DFT results

## monoclinic HfO2 in P21/c, interstitial H next to interstitial O
r²SCAN results
metastable transition level above valence band (+3/+2): -0.15 eV
metastable transition level above valence band (+2/+1): -0.04 eV

## monoclinic Ga2O3, defect pair of a missing O atom and substitutional Sn on the Ga site
HSE results
remark: Sn_Ga–v_O(+2) is lower with its parts further apart
metastable transition level above valence band (+2/+1): 1.25 eV
metastable transition level below conduction band (+2/+1): 2.94 eV

## rhombohedral LaAlO3 in R-3c, Mg on Al's site next to interstitial H
r²SCAN results
remark: a level of Mg_Al–H_i may be missing
metastable transition level above valence band (-1/-2): 2.67 eV

## monoclinic ZrO2 in P21/c, Cl on O's site next to Sr on Zr's site
HSE results
remark: Cl_O–Sr_Zr(+1) is lower with its parts further apart
metastable transition level above valence band (+1/0): 1.35 eV
metastable transition level below conduction band (+1/0): 3.94 eV

## α-Al2O3, defect pair of substitutional La on the Al site and substitutional Cl on the O site
r²SCAN results
remark: Cl_O–La_Al(-1) is lower with its parts further apart; the host may rearrange around Cl_O–La_Al(-1)
metastable transition level above valence band (0/-1): 7.07 eV